r2SCAN+rVV10 run on hydroxylated α-cristobalite SiO2(101) (single silanols, 4.9 OH/nm²), band of the O-H stretch of hydrogen-bonded OH bonded to Si (one mode per cell) at the reacting site after the step O-MoCl4* + H2O → O-MoCl3(OH)* + HCl (earlier: MoCl5 binds at O-H and loses Cl as HCl), lateral cell size 1.6 nm² (remark: not checked against measurements; the product may have lower forms) finished: IR intensity per cell from the dynamic dipole normal to the surface = 130 km/mol
rev-vdW-DF2 run on Si(100)-(2×1), with one H on each dimer atom, band of the symmetric Si-O stretch of O bonded to C and Si (mixed with the Si-C stretch of CH2 bonded to C and Si; one mode per cell) at the reacting site after the step Si-H* + Si(nPr)(OMe)3 → Si-Si(nPr)(OMe)2* + MeOH, 1.2 nm² cell (remark: not checked against measurements; the product may have lower forms) finished: IR intensity per cell from the dynamic dipole normal to the surface = 0.0 km/mol